r2SCAN run on tantalum disilicide in P6222, N interstitial migration, highest saddle point along the three-dimensional migration path, N adjacent to 3 Si and 1 Ta finished: ħω of N (softer of two modes perpendicular to the path, fixed host) = 62 meV, energy ħω of the higher of the two N modes transverse to the diffusion path (frozen lattice) = 93 meV
r2SCAN run on ruthenia in P42/mnm, nitrogen trapped by the oxygen vacancy, nearest neighbors of N: 3 Ru (remark: run without spin, though r2SCAN would give the crystal moments) finished: N vibrational energy ħω (lowest of three modes, frozen host lattice) = 50 meV, energy quantum of the second-highest of the three localised nitrogen vibrations with the host held fixed = 54 meV, highest N vibrational frequency ħω in the rigid-lattice approximation = 94 meV